Calculations on iPrOH adsorbed on β-Si3N4(0001) with 6.0 NH2 and 6.0 NH per nm² (coverage 0.67 per nm², intact) with rev-vdW-DF2//r2SCAN+rVV10 (remark: not checked against measurements) yield an electronic adsorption energy ΔE_ads, exothermic negative of -0.54 eV. With RPBE//rev-vdW-DF2, we obtain for CH2C(CH)CH adsorption on Ru/Si-terminated CsCl-type RuSi(110) (remark: the same calculation in rev-vdW-DF2 missed its lab check) an E_form using CH4 gas and H2 gas as references of 6.72 eV. Calculations on decomposition of adsorbed CH2C(C)CCHCHC to adsorbed CCHCHC and adsorbed CH2CC on the Ru(0001) surface with RPBE//rev-vdW-DF2 (remark: not checked against measurements) yield a ΔE of reaction with adsorbates at infinite separation of -0.40 eV. With r2SCAN meta-GGA, we obtain for diffusion of the Sc vacancy along the Σ5 (310)[001] symmetric tilt grain boundary in L12 Al3Sc (remark: not checked against measurements) a point-defect segregation energy from bulk Al3Sc (negative if exothermic) of -0.40 eV. Calculations on the Langmuir–Hinshelwood step cyclo[C(CCH2)CHCH(O)CHCHCH](a) + O(a) → cyclo[C(CCH)CHCH(O)CHCHCH](a) + OH(a) over Mo(111) with RPBE//rev-vdW-DF2 (remark: not checked against measurements) yield a ΔE of reaction with adsorbates at infinite separation of 0.20 eV. With detailed balance with unit sticking on rev-vdW-DF2, we obtain for CoAl(110) slab with Al/Co termination carrying adsorbed Al(CH3CH(CH2)CH3)F2 (remark: this method missed its lab check on binding energies) a desorption rate constant at 200 °C, log10(k/s⁻¹) of -1.6, a desorption rate constant at 300 °C, log10(k/s⁻¹) of 1.9 and a desorption rate constant at 400 °C, log10(k/s⁻¹) of 4.3. Calculations on HfCp2Cl2 adsorbed on α-cristobalite SiO2(101) with 2.4 OSiMe3 and 2.4 OH per nm² (coverage 0.61 per nm², intact) with HSE06-D3//r2SCAN+rVV10 (remark: not checked against measurements; distant slab atoms move, so it may depend on the cell's size; one of several forms of this termination) yield an electronic adsorption energy ΔE_ads, exothermic negative of -0.69 eV. Calculations on the gas-phase dissociative electron attachment e⁻ + W(iPr)F5 → WF5 + iPr⁻ with B2GP-PLYP-D3(BJ)//ωB97X-D3(BJ) (remark: not checked against measurements) yield an Eth (thermochemical, 0 K) of 2.29 eV. Calculations on the clean (10-10) surface of AlN following HBr adsorption to a coverage of 2.2 molecules/nm² (0.93 nm² cell) with r2SCAN+rVV10 yield a VBM of the upper half of the slab vs. vacuum of -6.80 eV and an E_LUMO − E_vac for the upper half of the slab of -3.09 eV. With r2SCAN meta-GGA, we obtain for interstitial H in the Si4O5N2/Si(001) interface region (1.9 Å into the amorphous Si4O5N2 from interface 2, bonded to 1 N at charge +1, bonded to 1 Si at charge -1) (remark: one site in one model; its depth differs with its charge; the same calculation in HSE06 missed its lab check) an effective correlation energy U for defect charge q = 0 of -0.53 eV. Calculations on one Y atom on a free-standing pristine WS2 monolayer with the trigonal prismatic 1H structure with r2SCAN+rVV10 (remark: not checked against measurements; assumes that the spin changes freely) yield a permeation barrier across the sheet, referenced to the landing site of 5.40 eV. Calculations on Y–O bond cleavage in Y(OH)2(H2O)-OY(OH)2(H2O) (a cluster model of Y2O3) by OH⁻ in aqueous solution (3 further explicit waters, etchant at 1 mol/L, hydrolysis) with ωB97M-V/SMD//B3LYP-D4 (remark: this method missed its lab check; the change with temperature is unreliable; the metal has fewer neighbors than in many solids, so may react far more easily than its film; the metal may hold too few waters; ωB97M-V's barriers on metals are below measured ones; forms with a further bridge, which can be much lower, were left out) yield an overall free-energy barrier ΔG‡ (80 °C, largest climb from the reactants or any earlier minimum) of 38.3 kJ/mol and a log10 of the reaction rate per bond in 1/s from the Eyring equation at 80 °C with 1 M etchant of 7.2. With rev-vdW-DF2, we obtain for an adlayer of atomic Si on Si-terminated TiSi(210) (axes b < c < a) (0.97 nm² cell) (remark: not checked against measurements) an E_form per adsorbate (mean, 1.0 nm⁻², reference states SiH4(g), H2(g)) of 0.00 eV, an E_form per adsorbate (mean, 14.4 nm⁻², reference states SiH4(g), H2(g)) of -0.29 eV, an E_form per adsorbate (mean, 15.4 nm⁻², reference states SiH4(g), H2(g)) of -0.25 eV and an E_form per adsorbate (mean, 16.4 nm⁻², reference states SiH4(g), H2(g)) of -0.19 eV. With transition-state theory on r2SCAN+rVV10, we obtain for the reaction O-H* + Hf(MeCp)2Me2 → O-Hf(MeCp)Me2* + MeCpH (Hf(MeCp)2Me2 = dimethylbis(methylcyclopentadienyl)hafnium) at a full inhibitor layer of bis(dimethylamino)dimethylsilane (bound by SiMe2(NMe2)2 + H* → SiC4H12N* + C2H7N; 1.7 per nm²), less one molecule per cell, on a-HfO2 with an OH site density of 6.7 sites/nm² (1.19 nm² cell, gas at 10 Pa) (remark: not checked against measurements; a surface atom is drawn up, over an unknown barrier; an unconfirmed saddle; one patch of a glass that a learned potential made; with estimated vibrations) a base-10 logarithm of the per-site net rate in s⁻¹ at 150 °C, assuming no competing reactions of -16.8, a base-10 logarithm of the per-site net rate in s⁻¹ at 250 °C, assuming no competing reactions of -13.8 and a base-10 logarithm of the per-site net rate in s⁻¹ at 350 °C, assuming no competing reactions of -12.0. With transition-state theory on rev-vdW-DF2//r2SCAN+rVV10, we obtain for the reaction Hacac → C5H7O2* + H* (by C-H scission, with further changes of bonds; Hacac = acetylacetone (enol)) on clean TiSi2(001) with the C54 structure (1.57 nm² cell, gas at 10 Pa) (remark: this method missed its lab check on sticking probabilities; the slab has a lower form; with estimated vibrations) a lg(k/s⁻¹) for the reaction starting from the adsorbed state, 250 °C of -0.3. Calculations on the etch step *WCl4 + *Cl → WCl5(g) (the W is an adatom, and takes Cl from the terrace) on W(110) with 3.5 Cl per nm² on its terrace (1.13 nm² cell) with r2SCAN+rVV10 yield a zero-point energy (ZPE) contribution to the barrier height, relative to the path's starting point of -0.01 eV. Calculations on the reaction Si-O + HBr → Si-Br + H-O of one molecule with one Si-O bond in low-k organosilicate glass (SiCOH) with a 2:3 CH3:Si ratio (Si27C18O45H54 supercell) (at one 1.65 Å bond picked for a low transition state, with the attacked Si bonded to 3 O and 1 C, and the leaving O to 2 Si at an angle of 127° to the bond, in the product) with r2SCAN+rVV10 (remark: the glass is a bond-switching model) yield a q_Bader(attacked Si) of 3.03 e, a net atomic charge of the leaving O from Bader analysis of -1.46 e, an AIM charge on the bromine atom from the reactant molecule of -0.70 e and a transferred-H Bader charge of 0.62 e. With HSE06 hybrid DFT, we obtain for complex of one oxygen vacancy and 2 fluorine atoms near the a-Al2O3/a-InGaZnO4 interface (0.4 Å into the amorphous Al2O3 from interface 2) (remark: one site in one model) a net spin magnetic moment in charge state 0 of 0.00 Bohr magnetons. With B2GP-PLYP-D3(BJ)//ωB97X-D3(BJ), we obtain for the Cl⁻ + Pd channel in DEA to gaseous PdCl (remark: not checked against measurements) an Eth (thermochemical, 0 K) of -0.75 eV. With r2SCAN meta-GGA, we obtain for an extra C atom in amorphous Ru50Ta50 (in one cell, at the most stable site, with nearby atoms Ru 2.17, Ta 2.17, Ru 2.18, Ta 2.20, Ta 2.28, Ta 2.31, Ta 2.37 Å away, without zero-point energy) (remark: not checked against measurements; a learned potential made the glass) a solution energy at the most stable site (per atom, from diamond) of -1.03 eV. Calculations on the reaction O-[C2H6ClSi]* + MoO2Cl2 → O-MoO2Cl* + [C2H6ClSi]Cl at a full inhibitor layer of dichlorodimethylsilane (bound by SiMe2Cl2 + H* → SiC2H6Cl* + HCl; 3.6 per nm²) on a-Al2O3 with an OH site density of 7.2 sites/nm² (1.11 nm² cell, gas at 10 Pa) with transition-state theory on rev-vdW-DF2//r2SCAN+rVV10 (remark: not checked against measurements; one patch of a glass that a learned potential made; the slab has a lower form; with estimated vibrations) yield a base-10 logarithm of the per-site net rate in s⁻¹ at 250 °C, assuming no competing reactions of -18.4, a base-10 logarithm of the per-site net rate in s⁻¹ at 400 °C, assuming no competing reactions of -14.4 and a base-10 logarithm of the per-site net rate in s⁻¹ at 550 °C, assuming no competing reactions of -11.8. Calculations on a N–N defect pair (N_{O}–N_{O}) in anatase titania (I41/amd, tetragonal) (in its lowest form at each charge) with r2SCAN meta-GGA (remark: the pair may not be bound; not checked against measurements) yield a minimum eigenvalue of the elastic dipole tensor P(q = -2), electron chemical potential at the VBM (positive for a defect that expands the host) of 1.0 eV, a middle eigenvalue of the elastic dipole tensor, charge state -2, EF at the valence band maximum (positive for lattice expansion) of 9.4 eV and a highest principal component of the elastic dipole tensor, P_max (charge state -2, Fermi level at the valence band maximum, positive for expansion of the host) of 9.6 eV. Calculations on tBuNH2 adsorbed on Si(100)-(2×1), with one Cl on each dimer atom (coverage 0.85 per nm², reacted: its N on 1 Si, Cl came loose from the slab, and in the surface 1 Si-Cl bond opened) with RPBE-D3//r2SCAN+rVV10 (remark: not checked against measurements; other products may be lower) yield a reactive adsorption energy from the gas (negative if exothermic) of -0.03 eV. With r2SCAN+rVV10, we obtain for a shorted capacitor of polar (Pca21) Hf0.5Zr0.5O2 (111) between Ru(0001) electrodes (6 cation planes thick, ordered alloy, hcp Ru strained to fit the film, abrupt single-domain model, polarization counted from cubic fluorite, with 1/2 H added for each outermost cation at its top interface, polarized away from the top interface, at the interface that the polarization points toward) (remark: not checked against measurements) a surface density of contacts between the film's O and the electrode's Ru of 6.6 per nm², a minimum distance between O in the film and Ru in the electrode of 2.04 Å, an average O–Ru contact length (O in the film, Ru in the electrode) of 2.09 Å, a surface density of contacts between the film's Zr and the electrode's Ru of 17.7 per nm², a minimum distance between Zr in the film and Ru in the electrode of 2.95 Å and an average Zr–Ru contact length (Zr in the film, Ru in the electrode) of 3.40 Å. Calculations on the model's 2 Hf atoms bonded to five O in the amorphous HfO2 in a stack of TaN(001)/a-HfO2/TaN(001) (+4.8 O/nm²) with PBEsol on r2SCAN geometries (remark: atoms' shifts narrowly missed their lab check; one small model of the interface; the stack has a lower, rebuilt form; the shift's zero is unsure by a few tenths of an eV; the frozen core made Hf's shifts 21% too large in test molecules) yield an average initial-state Hf 4f core-level shift relative to the mean line in amorphous HfO2 3 to 5.5 Å from the metal of 0.23 eV, a minimum initial-state Hf 4f core-level shift relative to the mean line in amorphous HfO2 3 to 5.5 Å from the metal of 0.21 eV and a Hf 4f ΔBE (initial state, max) vs. the a-HfO2 average at 3–5.5 Å from the metal of 0.25 eV. With ωB97M-V//ωB97X-D3(BJ), we obtain for gaseous MoF2Cl⁻ (anion of: chlorodifluoromolybdenum) a 2S+1 (ground state) of 5. Calculations on an O atom (bonded to 2 Si at 1.61 to 1.62 Å with an angle of 146°; 2.5 Å into the amorphous SiO2 from the Si/SiO2 interface at the channel's upper face) in a stack of ZrO2/SiO2 on Si(001) with HSE06 ΔSCF (remark: atoms' shifts narrowly missed their lab check; one small model of the interface) yield an O 1s XPS chemical shift referenced to the mean line in the interior of the amorphous SiO2 above the channel of 0.00 eV. Calculations on P on Si's site next to interstitial H in Si2N2O (Cmc21) (charge -1, spin 1/2, about C1 symmetry, nucleus: Si with 1 O at 1.62 Å and 3 N at 1.73 to 1.74 Å, 3.11 Å from the atom with the most spin) with HSE06 hybrid DFT (remark: this charge is never the stable one) yield an atomic spin population (Voronoi partitioning) of 0.007 electrons, a s-orbital spin population in the atom's PAW sphere of 0.002 electrons, a p-orbital spin population in the atom's PAW sphere of 0.003 electrons and a d contribution to the site's PAW-sphere spin magnetisation of 0.002 electrons. With B2GP-PLYP-D3(BJ)//ωB97X-D3(BJ), we obtain for the gas-phase dissociative ionization e⁻ + Ni(CO)2(NMe3) → Ni(CO)2 + NMe3⁺ + 2 e⁻ (remark: not checked against measurements) an Eth (thermochemical, 0 K) of 9.10 eV. Calculations on initially unpassivated RuAl(110) with sulfur adsorbed to an areal density of 1.0 atoms/nm² (1.00 nm² cell) with r2SCAN+rVV10 (remark: from a provisional projection; r2SCAN+rVV10's magnetism here may be an artefact) yield a mean ICOHP in the starting surface of the aluminum–ruthenium back bonds that remain intact, surface Al subsequently bonded to 1 added S of -1.89 eV and an average Al-Ru back-bond ICOHP after surface modification (unbroken bonds, surface Al with 1 added S) of -1.67 eV. With DD-PBE0 on r2SCAN+rVV10 geometries, we obtain for a (111)-oriented SrTiO3/SrHfO3 perovskite superlattice (2 and 2 cation planes in turn, stress-free, space group Pc) (remark: not checked against measurements) a theoretical electronic band gap of 4.4 eV. Calculations on the reaction In(HCOO)* + 2 F* → In vacancy + InF2(HCOO)(g) at a top In atom (originally bonded to 6 F) on (01-12) InF3 (1.17 nm² cell) with r2SCAN+rVV10 (remark: not checked against measurements) yield an E_des of the etch product of 5.08 eV.